Task: estimate the r2SCAN+rVV10 result for a surface Ru atom (bonded to 9 Ru, and to Pt of the adsorbate; level with the adsorbate-free surface's top heavy atom; one of 3 alike) beside reacted Pt(MeCp)Me3 (split into C2H6Pt (on Ru), C6H7 (on Ru) and CH3 (on Ru)) on adsorbate-free Ru(0001) (coverage 0.99 × 10¹⁴ cm⁻²) (remark: other products may be lower).
Answer: shortest bond length Ru-Ru 2.56 Å, longest bond length Ru-Ru 2.75 Å and bond length Ru-Pt (to the adsorbate) 2.57 Å